Y₂PdGa (No. 123) | MS2 | calculated energy band gap: 0.00 eV
RuCu₃ (No. 187) | HSE | calculated energy band gap: 0.00 eV
ordered AlSiAs₀.₇₅P₀.₂₅ (No. 8) | rev-vdW-DF2 | calculated energy band gap: 1.20 eV
CrRh4 (I4/mmm) | LAK | calculated energy band gap: 0.00 eV